Relaxed structures from a DFT study of these cases:
- an N vacancy with added H near the interface of Si3N4 on the polar faces of GaN
- an N vacancy near the interface of Si3N4 on the polar faces of GaN

They can include metastable forms and reference structures, such as a clean host or a free molecule. Learned potentials proposed many of the starting structures, and made any amorphous part.

A periodic cell (Ga75H22N145Si50), relaxed in r2SCAN:
292
Lattice="11.4786 0 0 -0.4415 11.4701 0 -0.2932 -0.2245 23.9293" pbc="T T T"
H 7.27 10.312 0.02
N 10.148 1.217 0.448
N 0.016 6.617 0.541
N 9.169 4.389 0.679
N 6.979 1.952 0.793
N 3.823 2.701 0.836
N 0.748 3.553 0.834
N 6.112 4.968 0.757
N 2.144 8.848 0.841
N 10.524 9.622 0.789
N 4.288 11.08 0.778
N 1.668 0.413 0.852
N 3.036 5.766 0.862
N 8.285 7.342 0.919
N 5.242 8.07 0.883
N 7.413 10.398 1.014
Ga 8.725 2.48 1.25
Ga 10.116 7.827 1.344
Ga 9.228 10.957 1.339
Ga 6.516 0.26 1.446
Ga 0.388 1.667 1.363
Ga 5.677 3.156 1.402
Ga 10.935 4.861 1.415
Ga 7.828 5.543 1.446
Ga 4.732 6.252 1.406
Ga 1.764 7.018 1.37
Ga 0.817 10.168 1.41
Ga 3.356 0.888 1.455
Ga 2.567 4.074 1.462
Ga 6.978 8.607 1.542
Ga 3.896 9.329 1.49
N 0.339 1.724 3.341
N 8.785 2.474 3.269
N 10.95 4.813 3.334
N 10.081 7.823 3.304
N 9.217 10.905 3.323
N 6.519 0.177 3.4
N 3.454 0.93 3.407
N 5.635 3.237 3.36
N 2.552 3.988 3.405
N 7.852 5.517 3.361
N 4.792 6.304 3.375
N 1.668 7.078 3.356
N 6.977 8.602 3.445
N 3.886 9.352 3.41
N 0.779 10.102 3.388
Ga 1.662 0.432 3.997
Ga 10.081 1.208 4.005
Ga 6.997 1.977 3.956
Ga 3.882 2.718 4.023
Ga 0.786 3.492 3.996
Ga 9.193 4.242 3.969
Ga 6.076 5.01 4.003
Ga 3.001 5.795 3.979
Ga -0.081 6.585 4.017
Ga 8.32 7.308 3.983
Ga 5.209 8.071 4.047
Ga 2.101 8.85 4.03
Ga 10.507 9.594 4.031
Ga 7.444 10.409 4.009
Ga 4.329 11.143 4.056
N 6.994 1.967 5.928
N 9.199 4.242 5.92
N 6.072 5.005 5.942
N 2.993 5.799 5.945
N 8.268 7.292 5.897
N 1.67 0.433 5.969
N 10.088 1.181 5.973
N 3.88 2.729 5.973
N 0.795 3.488 5.953
N -0.097 6.553 5.959
N 5.2 8.086 5.982
N 2.11 8.869 5.98
N 10.499 9.54 6.022
N 7.455 10.397 5.964
N 4.335 11.147 6.001
Ga 7.843 5.507 6.529
Ga 6.558 0.188 6.6
Ga 3.434 0.952 6.619
Ga 0.372 1.714 6.632
Ga 8.754 2.461 6.579
Ga 5.654 3.222 6.584
Ga 2.56 4.015 6.595
Ga 10.963 4.763 6.579
Ga 4.76 6.289 6.585
Ga 1.675 7.081 6.58
Ga 6.984 8.605 6.55
Ga 3.877 9.361 6.614
Ga 0.781 10.13 6.65
Ga 9.224 10.86 6.643
Ga 9.99 7.732 6.726
N 8.758 2.481 8.531
N 5.667 3.232 8.535
N 10.981 4.788 8.534
N 7.842 5.512 8.464
N 4.767 6.294 8.533
N 1.667 7.124 8.528
N 7.029 8.616 8.496
N 6.572 0.179 8.563
N 3.483 0.994 8.574
N 0.396 1.743 8.61
N 2.572 4.035 8.556
N 3.903 9.356 8.554
N 0.879 10.234 8.614
N 9.26 10.889 8.614
Ga 8.428 7.312 8.952
Ga 9.191 4.29 9.107
Ga 6.108 5.016 9.143
Ga -0.096 6.614 9.118
Ga 5.256 8.079 9.125
Ga 10.089 1.244 9.21
Ga 6.992 1.974 9.185
Ga 3.908 2.776 9.214
Ga 0.833 3.529 9.246
Ga 2.99 5.823 9.19
Ga 2.134 8.889 9.235
Ga 7.477 10.382 9.2
Ga 4.336 11.144 9.171
Ga 1.762 0.509 9.3
H 10.68 8.347 9.423
Ga 10.678 9.907 9.508
N 8.42 7.418 10.918
N 9.206 4.354 11.03
N -0.064 6.649 11.043
N 10.07 1.275 11.147
N 6.16 5.015 11.091
N 3.007 5.831 11.134
N 5.269 8.061 11.06
N 4.292 11.111 11.11
N 6.998 1.975 11.153
N 3.914 2.795 11.171
N 0.836 3.551 11.239
N 2.149 8.867 11.192
N 7.461 10.413 11.166
N 1.757 0.477 11.291
N 10.594 9.873 11.506
Ga 10.961 4.886 11.644
Ga 6.494 0.162 11.711
Ga 8.774 2.59 11.692
Ga 7.907 5.669 11.657
Ga 4.808 6.268 11.691
Ga 10.126 7.969 11.714
Ga 7.04 8.589 11.654
Ga 3.952 9.294 11.741
Ga 5.691 3.251 11.774
Ga 1.676 7.079 11.803
Ga 3.531 1.004 11.858
Ga 0.361 1.739 11.862
Ga 2.608 4.081 11.92
Ga 9.122 11.064 11.96
Ga 0.98 10.162 12.09
H 0.204 1.538 13.396
N 6.107 -0.009 13.539
H 3.864 1.171 13.456
N 8.941 2.965 13.545
N 10.801 5.21 13.575
N 8.096 5.795 13.584
N 5.014 6.109 13.588
N 10.005 7.829 13.615
N 6.998 8.28 13.552
N 1.404 7.147 13.728
N 4.072 8.686 13.732
N 2.95 4.284 13.794
N 5.583 3.155 13.852
N 9.021 0.016 13.955
H -0.01 4.543 13.994
N 1.607 9.837 13.987
H 6.551 3.397 14.093
Si 9.151 4.589 14.06
Si 8.411 7.43 14.127
H 4.278 9.623 14.113
Si 5.509 7.616 14.172
Si 4.558 4.658 14.346
Si -0.214 6.847 14.254
H 0.441 2.665 14.444
Si 5.558 1.328 14.543
Si 2.401 8.34 14.479
H 9.32 10.989 14.505
Si 6.95 11.193 14.625
Si 8.815 1.739 14.717
N 0.547 3.404 15.145
N 7.23 1.39 15.27
Si 2.172 3.907 15.26
Si 0.898 10.602 15.269
N 1.511 0.81 15.508
N 9.2 4.345 15.729
N 10.668 10.643 15.679
N 3.365 2.735 15.838
N 8.47 7.862 15.84
N 4.643 0.447 15.894
N 10.085 1.845 15.91
N 5.698 7.652 15.887
N 6.588 10.176 15.921
N -0.387 6.792 16.006
N 4.707 4.83 16.08
Si 10.606 3.469 16.162
N 2.808 8.037 16.165
Si -0.115 0.808 16.282
Si 3.015 1.175 16.277
H 9.039 5.129 16.348
N 1.95 5.254 16.392
Si 7.04 8.588 16.433
Si 9.802 7.584 16.888
Si 4.381 7.921 16.891
N 1.286 10.026 16.906
Si 5.264 10.861 16.912
Si 4.535 3.337 16.972
H 6.409 2.047 17.051
Si 0.497 5.752 17.147
Si 3.446 5.39 17.196
Si -0.369 10.197 17.302
N 4.249 9.569 17.527
N 11.064 4.209 17.606
Si 2.512 9.158 17.602
N 5.688 2.35 17.711
H 6.805 6.038 17.826
N 2.588 1.348 17.924
N 10.296 8.912 17.937
N -0.154 0.315 18.003
N 9.391 6.432 18.078
N 4.067 6.692 18.094
N 7.083 8.76 18.146
N 6.848 0.114 18.168
N 3.492 3.996 18.19
H 2.044 0.606 18.336
N 0.599 6.743 18.585
H 8.732 2.132 18.656
Si 7.921 5.984 18.784
Si 2.666 2.726 18.931
Si 7.365 10.353 18.877
Si 10.054 3.879 19.045
Si 5.907 1.267 19.145
N 9.635 2.199 19.12
N 8.347 4.419 19.328
N 2.106 8.838 19.335
Si 10.353 0.678 19.42
Si 10.559 6.504 19.366
N 8.972 10.664 19.502
Si 10.102 9.286 19.642
Si 6.496 8.117 19.713
Si 4.272 6.268 19.82
N 4.97 -0.075 19.947
Si 1.599 7.258 19.941
N 1.29 3.018 19.96
N 3.805 2.291 20.117
N 10.921 4.969 20.07
N 5.42 4.892 20.164
N 7.491 6.85 20.239
N 2.56 5.85 20.267
N 9.891 7.76 20.315
N 4.889 7.914 20.269
N 6.633 9.745 20.313
N 6.393 2.466 20.362
Si 7.107 4.031 20.43
N 2.135 0.309 20.503
Si 1.115 4.643 20.61
N -0.034 9.878 20.593
Si 1.712 10.053 20.58
Si 3.769 0.731 20.792
Si 4.888 3.357 20.752
Si 4.773 9.727 20.8
Si 1.122 1.587 21.05
N 10.981 0.924 21.134
H -0.393 10.692 21.11
Si 8.685 7.359 21.466
H 0.155 8.22 21.521
N 0.696 7.355 21.562
N 3.13 9.865 21.674
Si 7.25 10.082 21.914
N 8.354 0.272 22.146
N 7.353 4.292 22.169
N 0.763 4.816 22.319
N 8.195 8.733 22.317
N 4.504 3.625 22.41
N 9.537 6.012 22.358
N 5.521 10.136 22.402
H 7.555 0.811 22.501
N 4.069 0.928 22.469
Si 9.794 1.243 22.501
N 1.665 2.286 22.535
N 10.111 3.018 22.519
H 5.484 6.11 22.56
Si -0.173 6.225 22.648
Si 8.958 4.381 22.834
Si 5.773 4.712 22.938
Si 3.417 2.393 23.044
Si 0.37 3.338 23.041
Si 4.041 10.815 22.957
H 1.898 8.629 23.748
H 10.165 9.393 23.697
H 7.941 7.27 23.837
H 4.981 7.901 23.793

A periodic cell (Ga75H22N145Si50, charge -1, net moment 1 μB), relaxed in r2SCAN:
292
Lattice="11.4786 0 0 -0.4415 11.4701 0 -0.2932 -0.2245 23.9293" pbc="T T T"
H 7.309 10.272 0.026
N 10.165 1.213 0.446
N 0.036 6.616 0.534
N 9.181 4.388 0.676
N 1.689 0.409 0.84
N 6.997 1.946 0.785
N 3.841 2.697 0.835
N 0.768 3.549 0.827
N 6.137 4.963 0.76
N 3.067 5.76 0.839
N 2.171 8.848 0.83
N 10.545 9.62 0.787
N 4.306 11.078 0.778
N 8.308 7.341 0.922
N 5.273 8.068 0.892
N 7.434 10.387 1.02
Ga 8.741 2.479 1.256
Ga 9.249 10.952 1.349
Ga 6.538 0.253 1.445
Ga 0.41 1.661 1.361
Ga 5.698 3.152 1.408
Ga 10.951 4.853 1.407
Ga 4.757 6.249 1.41
Ga 1.795 7.015 1.351
Ga 10.139 7.826 1.352
Ga 0.841 10.165 1.411
Ga 3.373 0.884 1.461
Ga 2.589 4.075 1.459
Ga 7.85 5.547 1.461
Ga 3.922 9.324 1.495
Ga 7.007 8.598 1.571
N 0.363 1.717 3.333
N 8.803 2.477 3.266
N 10.971 4.799 3.314
N 1.711 7.076 3.325
N 10.116 7.819 3.302
N 9.239 10.904 3.325
N 6.542 0.176 3.397
N 3.474 0.927 3.407
N 5.66 3.24 3.362
N 2.577 3.986 3.395
N 7.882 5.53 3.374
N 4.824 6.301 3.373
N 3.917 9.349 3.411
N 0.804 10.098 3.381
N 7.016 8.593 3.47
Ga 1.681 0.424 4.006
Ga 10.102 1.212 4.005
Ga 7.018 1.976 3.964
Ga 3.905 2.717 4.027
Ga 0.81 3.487 3.992
Ga 9.217 4.246 3.978
Ga 6.109 5.013 4.018
Ga 3.034 5.792 3.978
Ga -0.035 6.57 3.989
Ga 8.373 7.313 4.037
Ga 2.127 8.844 4.027
Ga 10.532 9.589 4.043
Ga 7.466 10.408 4.024
Ga 5.239 8.066 4.062
Ga 4.352 11.14 4.061
N 7.012 1.97 5.93
N 0.827 3.47 5.942
N 9.221 4.251 5.921
N 3.045 5.785 5.933
N -0.01 6.505 5.889
N 1.686 0.422 5.973
N 10.103 1.196 5.962
N 3.906 2.723 5.972
N 6.117 5.013 5.952
N 8.366 7.316 5.963
N 5.236 8.084 5.991
N 2.134 8.865 5.97
N 10.518 9.549 6.018
N 7.466 10.401 5.969
N 4.351 11.147 6.001
Ga 6.57 0.192 6.61
Ga 3.446 0.947 6.624
Ga 0.388 1.708 6.635
Ga 8.771 2.475 6.586
Ga 5.677 3.23 6.591
Ga 2.585 4.011 6.592
Ga 10.997 4.754 6.572
Ga 7.888 5.537 6.564
Ga 4.796 6.288 6.6
Ga 1.726 7.064 6.575
Ga 7.029 8.603 6.582
Ga 3.897 9.357 6.617
Ga 9.236 10.875 6.64
Ga 0.79 10.114 6.656
Ga 10.166 7.707 6.807
N 8.749 2.522 8.533
N 5.66 3.235 8.541
N 2.583 4.026 8.55
N 10.996 4.783 8.521
N 7.843 5.548 8.494
N 4.79 6.293 8.545
N 1.757 7.098 8.512
N 6.965 8.656 8.52
N 6.554 0.202 8.569
N 3.457 0.981 8.578
N 0.399 1.746 8.609
N 3.878 9.373 8.555
N 0.817 10.191 8.628
N 9.219 10.981 8.587
Ga -0.14 6.728 8.929
Ga 9.203 4.331 9.107
Ga 8.334 7.371 9.081
Ga 5.219 8.093 9.136
Ga 10.082 1.282 9.2
Ga 6.993 1.989 9.186
Ga 3.898 2.763 9.212
Ga 0.832 3.546 9.231
Ga 6.116 5.016 9.157
Ga 3.008 5.811 9.188
Ga 2.113 8.869 9.222
Ga 7.468 10.408 9.197
Ga 4.324 11.149 9.174
Ga 1.728 0.481 9.302
H 9.686 8.533 9.386
Ga 10.571 9.845 9.455
N -0.114 6.717 10.933
N 9.179 4.369 11.037
N 8.313 7.381 11.036
N 10.059 1.288 11.144
N 6.12 5.005 11.109
N 2.981 5.835 11.138
N 5.231 8.069 11.076
N 4.277 11.117 11.116
N 6.987 1.981 11.158
N 3.89 2.791 11.174
N 0.814 3.578 11.229
N 2.129 8.881 11.186
N 7.445 10.417 11.171
N 1.734 0.484 11.298
N 10.575 9.864 11.49
Ga 10.94 4.946 11.575
Ga 6.483 0.168 11.709
Ga 8.766 2.601 11.689
Ga 7.852 5.645 11.706
Ga 4.776 6.275 11.698
Ga 10.067 7.973 11.694
Ga 6.99 8.606 11.693
Ga 3.921 9.302 11.743
Ga 5.665 3.243 11.773
Ga 1.624 7.094 11.752
Ga 3.51 1.004 11.854
Ga 0.344 1.764 11.853
Ga 2.586 4.09 11.914
Ga 9.117 11.066 11.937
Ga 0.943 10.162 12.07
H 0.196 1.571 13.391
N 6.095 -0.017 13.538
H 3.881 1.179 13.463
N 8.93 2.966 13.548
N 10.785 5.224 13.539
N 8.062 5.784 13.63
N 4.995 6.114 13.598
N 9.98 7.827 13.61
N 6.971 8.294 13.59
N 1.381 7.15 13.703
N 4.052 8.686 13.742
N 2.944 4.279 13.793
N 5.571 3.154 13.855
H -0.014 4.556 13.928
N 9.006 0.021 13.956
N 1.591 9.836 13.985
H 6.541 3.393 14.09
Si 9.146 4.59 14.058
Si 8.389 7.427 14.131
H 4.253 9.624 14.122
Si -0.234 6.852 14.237
Si 5.487 7.619 14.185
Si 4.55 4.656 14.344
H 0.428 2.677 14.426
Si 5.535 1.322 14.53
Si 2.379 8.336 14.467
H 9.306 10.99 14.496
Si 6.937 11.193 14.624
Si 8.8 1.737 14.715
N 0.539 3.41 15.135
N 7.213 1.389 15.268
Si 2.164 3.906 15.254
Si 0.887 10.602 15.265
N 1.5 0.811 15.508
N 9.208 4.349 15.728
N 10.658 10.644 15.681
N 3.353 2.732 15.84
N 8.461 7.864 15.847
N 4.629 0.442 15.896
N 10.075 1.847 15.91
N 5.684 7.647 15.901
N 6.575 10.176 15.925
N -0.393 6.794 15.998
N 4.701 4.826 16.081
Si 10.606 3.469 16.155
N 2.792 8.035 16.163
Si -0.126 0.809 16.277
Si 3.004 1.171 16.276
H 9.048 5.138 16.34
N 1.946 5.252 16.39
Si 7.029 8.588 16.431
Si 9.797 7.585 16.884
Si 4.364 7.92 16.893
N 1.278 10.031 16.907
Si 5.252 10.859 16.909
H 6.397 2.038 17.04
Si 4.528 3.332 16.968
Si 0.492 5.754 17.137
Si 3.44 5.385 17.195
Si -0.377 10.2 17.301
N 4.237 9.568 17.529
N 11.065 4.207 17.602
Si 2.5 9.158 17.597
N 5.682 2.346 17.707
H 6.803 6.04 17.826
N 2.583 1.344 17.926
N 10.293 8.912 17.937
N -0.161 0.318 18.003
N 9.391 6.433 18.077
N 4.056 6.689 18.095
N 7.079 8.76 18.146
N 6.846 0.112 18.167
N 3.489 3.992 18.191
H 2.037 0.603 18.338
H 8.736 2.132 18.648
N 0.598 6.742 18.579
Si 7.921 5.985 18.782
Si 2.664 2.722 18.931
Si 7.363 10.352 18.875
Si 10.055 3.879 19.039
Si 5.907 1.266 19.14
N 9.633 2.2 19.124
N 8.347 4.419 19.322
N 2.102 8.837 19.334
Si 10.352 0.679 19.421
Si 10.56 6.504 19.362
N 8.97 10.664 19.504
Si 10.102 9.287 19.642
Si 6.497 8.116 19.712
Si 4.27 6.266 19.817
N 4.971 -0.075 19.945
Si 1.598 7.256 19.936
N 1.287 3.015 19.957
N 3.802 2.292 20.121
N 10.921 4.969 20.066
N 5.42 4.891 20.16
N 7.493 6.85 20.238
N 2.558 5.847 20.264
N 9.893 7.76 20.313
N 4.89 7.912 20.267
N 6.633 9.744 20.312
N 6.393 2.465 20.356
Si 7.11 4.029 20.427
N 2.137 0.306 20.503
Si 1.114 4.641 20.605
N -0.034 9.877 20.594
Si 1.713 10.05 20.58
Si 3.771 0.729 20.792
Si 4.89 3.357 20.751
Si 4.774 9.726 20.799
Si 1.125 1.585 21.049
N 10.984 0.922 21.134
H -0.392 10.693 21.108
Si 8.688 7.358 21.466
H 0.157 8.217 21.518
N 0.699 7.353 21.556
N 3.132 9.863 21.673
Si 7.252 10.082 21.914
N 8.359 0.271 22.151
N 7.362 4.287 22.164
N 0.767 4.814 22.313
N 8.197 8.733 22.313
N 4.517 3.622 22.41
N 9.542 6.011 22.355
N 5.524 10.133 22.399
H 7.565 0.803 22.53
N 4.076 0.924 22.468
Si 9.802 1.24 22.508
N 1.676 2.286 22.53
N 10.12 3.016 22.517
H 5.496 6.103 22.561
Si -0.167 6.223 22.647
Si 8.966 4.379 22.833
Si 5.788 4.706 22.943
Si 3.429 2.389 23.045
Si 0.381 3.336 23.038
Si 4.048 10.813 22.96
H 1.93 8.642 23.737
H 10.186 9.394 23.696
H 7.956 7.27 23.842
H 5.023 7.904 23.803

A periodic cell (Ga75H22N145Si50, charge -2), relaxed in r2SCAN:
292
Lattice="11.4786 0 0 -0.4415 11.4701 0 -0.2932 -0.2245 23.9293" pbc="T T T"
H 7.291 10.318 0.015
N 10.16 1.218 0.445
N 0.028 6.62 0.532
N 9.178 4.392 0.673
N 1.681 0.415 0.836
N 6.991 1.954 0.778
N 3.834 2.702 0.833
N 0.76 3.555 0.828
N 6.126 4.967 0.753
N 3.053 5.767 0.835
N 2.158 8.853 0.83
N 10.536 9.626 0.783
N 4.3 11.083 0.775
N 8.298 7.345 0.912
N 5.256 8.072 0.875
N 7.426 10.401 1.01
Ga 8.733 2.485 1.263
Ga 0.403 1.668 1.369
Ga 5.692 3.157 1.411
Ga 10.945 4.862 1.417
Ga 4.744 6.253 1.408
Ga 1.783 7.02 1.363
Ga 10.129 7.832 1.353
Ga 0.829 10.172 1.416
Ga 9.242 10.957 1.353
Ga 6.531 0.265 1.453
Ga 3.364 0.889 1.462
Ga 2.581 4.082 1.465
Ga 7.842 5.549 1.454
Ga 6.992 8.609 1.546
Ga 3.91 9.33 1.492
N 0.354 1.732 3.333
N 8.796 2.486 3.265
N 10.963 4.816 3.322
N 1.692 7.082 3.332
N 10.098 7.827 3.296
N 9.23 10.912 3.321
N 6.532 0.188 3.397
N 3.467 0.935 3.403
N 5.651 3.245 3.36
N 2.567 3.994 3.397
N 7.869 5.526 3.358
N 4.81 6.306 3.365
N 6.991 8.609 3.439
N 3.903 9.359 3.402
N 0.791 10.108 3.38
Ga 1.673 0.437 4.008
Ga 10.094 1.219 4.01
Ga 7.013 1.985 3.974
Ga 3.896 2.725 4.032
Ga 0.798 3.503 4.008
Ga 9.21 4.257 3.988
Ga 6.098 5.021 4.018
Ga 3.019 5.801 3.988
Ga -0.058 6.589 4.019
Ga 8.341 7.32 4.011
Ga 2.115 8.853 4.03
Ga 7.457 10.414 4.021
Ga 5.223 8.074 4.053
Ga 10.52 9.593 4.055
Ga 4.343 11.148 4.065
N 7.013 1.98 5.933
N 9.219 4.265 5.926
N 6.1 5.015 5.947
N 3.026 5.797 5.934
N -0.045 6.55 5.922
N 8.297 7.315 5.908
N 1.683 0.447 5.963
N 10.101 1.206 5.959
N 3.9 2.734 5.973
N 0.812 3.499 5.953
N 5.205 8.091 5.973
N 2.126 8.877 5.962
N 10.511 9.554 6.016
N 7.461 10.406 5.958
N 4.348 11.158 6.001
Ga 6.574 0.197 6.615
Ga 3.443 0.958 6.631
Ga 0.384 1.729 6.641
Ga 8.776 2.487 6.597
Ga 5.673 3.235 6.598
Ga 2.577 4.024 6.602
Ga 10.99 4.799 6.614
Ga 7.873 5.545 6.558
Ga 4.781 6.296 6.602
Ga 1.706 7.081 6.594
Ga 6.995 8.609 6.57
Ga 3.884 9.367 6.621
Ga 9.238 10.877 6.649
Ga 0.788 10.133 6.651
Ga 10.063 7.719 6.853
N 8.777 2.527 8.542
N 5.675 3.238 8.544
N 7.847 5.548 8.487
N 4.798 6.288 8.544
N 1.809 7.115 8.516
N 6.891 8.665 8.493
N 6.58 0.204 8.57
N 3.482 1.002 8.581
N 0.409 1.778 8.608
N 2.59 4.032 8.556
N 11.01 4.867 8.551
N 3.88 9.391 8.554
N 0.887 10.254 8.593
N 9.27 10.946 8.58
Ga -0.102 6.937 9.03
Ga 8.323 7.402 9.004
Ga 9.23 4.354 9.11
Ga 5.196 8.096 9.134
Ga 10.107 1.245 9.193
Ga 7.018 1.991 9.184
Ga 3.911 2.776 9.213
Ga 0.823 3.585 9.23
Ga 6.131 5.022 9.155
Ga 3.018 5.816 9.192
Ga 2.121 8.897 9.218
Ga 7.509 10.38 9.174
Ga 4.345 11.158 9.166
Ga 1.738 0.508 9.293
H 9.335 8.663 9.29
Ga 10.676 9.609 9.393
N 9.196 4.352 11.045
N -0.075 6.674 11.017
N 8.334 7.353 11.011
N 10.076 1.274 11.14
N 6.135 4.997 11.109
N 3.001 5.827 11.146
N 5.242 8.061 11.078
N 4.295 11.114 11.113
N 7.002 1.97 11.16
N 3.906 2.788 11.18
N 0.831 3.56 11.236
N 2.147 8.874 11.192
N 7.462 10.399 11.156
N 1.753 0.478 11.303
N 10.597 9.83 11.491
Ga 10.959 4.918 11.596
Ga 6.508 0.151 11.699
Ga 8.785 2.584 11.686
Ga 7.874 5.635 11.697
Ga 4.794 6.266 11.696
Ga 10.085 7.949 11.69
Ga 7.018 8.583 11.671
Ga 3.936 9.297 11.741
Ga 3.529 0.997 11.836
Ga 5.685 3.238 11.77
Ga 1.65 7.085 11.778
Ga 0.357 1.75 11.851
Ga 2.595 4.084 11.912
Ga 9.152 11.031 11.888
Ga 0.945 10.15 12.058
H 0.203 1.573 13.393
N 6.101 -0.04 13.531
H 3.937 1.188 13.471
N 8.937 2.953 13.552
N 10.789 5.205 13.565
N 8.066 5.769 13.633
N 5.001 6.106 13.601
N 9.986 7.809 13.618
N 6.981 8.281 13.584
N 1.396 7.139 13.73
N 2.947 4.269 13.799
N 4.062 8.676 13.751
N 5.578 3.152 13.854
N 9.004 0.016 13.959
H -0.012 4.537 13.955
N 1.609 9.829 13.995
H 6.547 3.387 14.097
Si 9.149 4.576 14.063
Si 8.397 7.412 14.128
H 4.266 9.616 14.123
Si -0.227 6.839 14.239
Si 5.497 7.611 14.181
Si 4.556 4.647 14.341
H 0.432 2.666 14.433
Si 5.52 1.305 14.504
Si 2.389 8.331 14.476
H 9.306 10.978 14.482
Si 6.94 11.184 14.62
Si 8.798 1.72 14.711
N 0.545 3.39 15.152
N 7.204 1.379 15.261
Si 2.168 3.896 15.257
Si 0.896 10.591 15.267
N 1.503 0.801 15.512
N 9.203 4.333 15.737
N 10.667 10.631 15.687
N 3.356 2.722 15.845
N 8.465 7.855 15.849
N 4.628 0.427 15.896
N 10.072 1.834 15.917
N 5.691 7.638 15.902
N 6.578 10.168 15.926
N -0.388 6.785 16.007
N 4.704 4.817 16.082
Si 10.604 3.456 16.16
N 2.799 8.027 16.177
Si -0.124 0.799 16.274
Si 3.008 1.16 16.278
H 9.052 5.13 16.341
N 1.949 5.241 16.398
Si 7.034 8.581 16.428
Si 9.802 7.579 16.883
Si 4.374 7.913 16.896
N 1.287 10.028 16.917
Si 5.256 10.851 16.904
H 6.391 2.021 17.027
Si 4.532 3.324 16.966
Si 0.495 5.746 17.14
Si 3.447 5.378 17.195
Si -0.368 10.193 17.305
N 4.247 9.56 17.538
N 11.065 4.199 17.606
Si 2.509 9.151 17.6
N 5.686 2.336 17.704
H 6.806 6.035 17.827
N 2.586 1.337 17.929
N 10.3 8.906 17.941
N -0.157 0.311 18.006
N 9.393 6.429 18.081
N 4.065 6.68 18.099
N 7.084 8.754 18.147
N 6.851 0.106 18.167
N 3.495 3.985 18.193
H 2.032 0.599 18.337
H 8.748 2.123 18.627
N 0.602 6.734 18.585
Si 7.923 5.981 18.782
Si 2.665 2.718 18.93
Si 7.366 10.346 18.873
Si 10.056 3.874 19.04
Si 5.913 1.26 19.136
N 9.632 2.193 19.126
N 8.347 4.414 19.323
N 2.106 8.831 19.339
Si 10.354 0.673 19.421
Si 10.562 6.499 19.364
N 8.972 10.658 19.506
Si 10.105 9.282 19.641
Si 6.498 8.112 19.711
Si 4.273 6.261 19.818
N 4.971 -0.075 19.945
Si 1.6 7.251 19.939
N 1.287 3.012 19.957
N 3.798 2.29 20.124
N 10.919 4.963 20.068
N 5.423 4.887 20.16
N 7.494 6.846 20.238
N 2.561 5.843 20.269
N 9.896 7.756 20.315
N 4.892 7.908 20.27
N 6.633 9.741 20.311
N 6.391 2.462 20.354
Si 7.11 4.024 20.427
N 2.137 0.303 20.507
Si 1.113 4.636 20.607
N -0.032 9.873 20.596
Si 1.715 10.047 20.582
Si 4.889 3.354 20.749
Si 3.771 0.728 20.792
Si 4.776 9.726 20.798
N 10.984 0.919 21.135
Si 1.124 1.583 21.05
H -0.391 10.69 21.109
Si 8.69 7.354 21.465
H 0.16 8.215 21.519
N 0.7 7.351 21.559
N 3.134 9.863 21.673
Si 7.253 10.08 21.912
N 8.359 0.269 22.149
N 7.36 4.285 22.163
N 0.765 4.813 22.313
N 8.198 8.731 22.308
N 4.513 3.622 22.406
N 9.541 6.009 22.353
N 5.525 10.136 22.397
H 7.566 0.799 22.533
N 4.075 0.926 22.466
Si 9.801 1.24 22.512
N 1.673 2.287 22.53
N 10.118 3.016 22.514
H 5.496 6.101 22.551
Si -0.168 6.223 22.651
Si 8.965 4.378 22.834
Si 5.784 4.705 22.94
Si 3.425 2.391 23.046
Si 0.377 3.336 23.041
Si 4.048 10.816 22.96
H 1.913 8.641 23.738
H 10.178 9.4 23.692
H 7.953 7.271 23.831
H 4.995 7.903 23.785
